Simulation summary

Formula & Symmetry & Case & Functional & Remark & Result \\
\hline
the reaction Al(CH3)2Cl* + RuCl4* → Al(CH3)2Cl2* + RuCl3* on Al-terminated RuAl(100) & - & - & harmonic transition-state theory on optB88-vdW//rev-vdW-DF2 & the same calculation in rev-vdW-DF2 missed its lab check on barriers; close to its periodic image, so may depend on the cell's size; further bonds break past the saddle & log10 of the forward rate constant in s⁻¹ (200 °C, per site at unit coverages) 4.4; log10 of the forward rate constant in s⁻¹ (300 °C, per site at unit coverages) 5.7; log10 of the forward rate constant in s⁻¹ (400 °C, per site at unit coverages) 6.6 \\
the reaction MoO(OH)Br2* → MoOBr2* + OH* on Mo/N-terminated β-Mo2N(001) & - & - & harmonic transition-state theory on RPBE//rev-vdW-DF2 & - & log10 of the forward rate constant in s⁻¹ (200 °C) 3.5; log10 of the forward rate constant in s⁻¹ (300 °C) 5.2; log10 of the forward rate constant in s⁻¹ (400 °C) 6.4; log10 of the backward rate constant in s⁻¹ (300 °C, per site at unit coverages) 11.6 \\
short-circuited NbN(111)/AlN(0001)/NbN(111) capacitor with a wurtzite film and Nb-terminated electrodes & - & 8 cation planes thick, rock-salt NbN strained to fit the film, abrupt single-domain model & RPBE on r2SCAN+rVV10 geometries & not checked against measurements; an electrode reconstructed & out-of-plane electric field in the film (negative if it opposes the polarization) -2.7 MV/cm \\
gaseous Se(OH) & - & - & ωB97M-V//PBE0-D3(BJ) & - & ground-state spin multiplicity 2 \\
an N dangling bond (backed by two Si) near the interface of Si3N4 on the polar faces of Al0.25Ga0.75N & - & 3.3 Å into the amorphous Si3N4 from interface 2, the N face, (000-1), of Al0.25Ga0.75N against Si3N4, total charge 0, reaction: N• + H2 → N-H + H & hybrid DFT (HSE06) & one path at one site in one model; the released atom ends up bonded, not free; an end point may not be fully relaxed; more than one step, with one saddle converged; not checked against measurements & energy of the transition state relative to the neutral dangling bond alone and H2 in the gas 1.01 eV \\
gas-phase dissociation n-C3F7OCH3 → CF3CF2CF2OCH2 + H & - & parent molecule: heptafluoropropyl methyl ether & ωB97M-V//ωB97X-D3(BJ) & not checked against measurements & bond dissociation energy at 0 K 4.28 eV \\
gas-phase reaction AlMe2(CF3) → AlMe(CF3) + Me & - & - & ωB97M-V//PBE0-D3(BJ) in PySCF & not checked against measurements & bond dissociation enthalpy at 298 K 359.4 kJ/mol \\
tellurium–lutetium neutral-atom pair in isolation & - & lowest electronic state found, classical scattering by the repulsive part of the potential, by centre-of-mass energy & scalar-relativistic MP2 & not checked against measurements & momentum-transfer cross section (at 100 eV) 5.64 Å²; momentum-transfer cross section (at 300 eV) 3.60 Å²; momentum-transfer cross section (at 1000 eV) 2.04 Å² \\
(0001) surface of cobalt with one adatom & - & reaction Co(acac)* + Hacac(g) → Co(acac)2* + 0.5 H2(g) at the added Co atom (originally bonded to 3 Co), 1.31 nm² cell & rev-vdW-DF2//r2SCAN+rVV10 & not checked against measurements; a state may be metastable; crowded by its periodic images & reaction energy of the ligand's uptake -1.35 eV \\
gas-phase dissociative ionization e⁻ + Si(OH)2(OMe) → Si(OH)2⁺ + OCH3 + 2 e⁻ & - & - & PBE0-D3(BJ)//ωB97X-D3(BJ) & not checked against measurements & thermochemical threshold energy at 0 K 11.75 eV \\
orthorhombic Rh$_5$Ti$_3$ & Pbam & r2SCAN structure, axes c < a < b & LAK + Boltzmann transport with a constant mean free path & the same calculation in r2SCAN missed its lab check & apparent carrier density from the size of the mean Hall coefficient at 295 K 1.66 ×10²² cm⁻³; Hall mobility at 295 K per nm of mean free path 2.01 cm²/(V s) \\
H diffusing along the (11-22)[1-100] STGB of hcp Ru & - & - & DFT (r2SCAN) & this method missed its lab check & activation energy including any defect formation (along [1-100]) 0.62 eV; activation energy including any defect formation (along [11-2-3]) 0.45 eV; activation energy in the easiest direction minus the bulk's -0.07 eV; activation energy in the easiest direction minus the bulk's, plus the segregation energy -0.17 eV \\